a free-standing (101) slab of tetragonal (P42/nmc) ZrO2 with 6 cation layers (orientation given for a 3.6 × 3.6 × 5.2 Å bulk cell, uncapped, dysprosium doping in the outermost cation plane, 2 Dy in place of Zr with 1 oxygen vacancy per 45 Å² cell) was studied in r2SCAN on r2SCAN+rVV10 geometries (remark: not checked against measurements), where its solution energy per Dy from bixbyite-type (C-type) Dy2O3, precipitating monoclinic ZrO2 equals -0.645 eV per Dy and its change in vacuum-level offset upon doping (face nearer the dopants minus far face) equals -0.45 eV.
the reaction Ir(C2H4)2(acac)* → Ir(CH3C(O)CC(CH3)O)(C2H4)2* + H* on Ir(211) precovered with 2.2 Si per nm² (1.82 nm² cell, acac: acetylacetonate) was studied in harmonic transition-state theory on rev-vdW-DF2 (remark: this method missed its lab check on clean surfaces' barriers; may be too fast, as any rise to the separated fragments isn't counted), where its log10 of the fraction of gas-phase collisions with the surface that lead to reaction at 300 °C equals 0.0.
Within HISS + transition-state theory with r2SCAN prefactors, V_O in a-In-Sn-Zn-O (In:Sn:Zn = 3:1:2) (average over sites) (remark: a learned potential made the glass; not checked against measurements) is found to have a base-10 logarithm of the transition-state-theory rate (per second) for the lowest-barrier vacancy hop, q = +2, 100 °C of 3.4.
A Zr–P defect pair (Zr_Si–P_Si) in quartz (silicon dioxide) (P3_221, trigonal) (charge 0, spin 1/2, about C1 symmetry, nucleus: Si with 4 O at 1.61 to 1.63 Å, 3.02 Å from the atom with the most spin) was studied in hybrid DFT (HSE06) (remark: this charge is never the stable one; the isotropic part lacks core polarization), where its ²⁹Si Fermi contact term equals -29.3 MHz and its b(²⁹Si) (A∥ = a + 2b) equals -2.89 MHz.